Computed values

Compound & Symmetry & Method & Theoretical smallest direct band-gap energy E$_g$,dir [eV] \\
\hline
KO$_2$F$_2$ & C2/m & hybrid DFT (HSE06) & 2.34 \\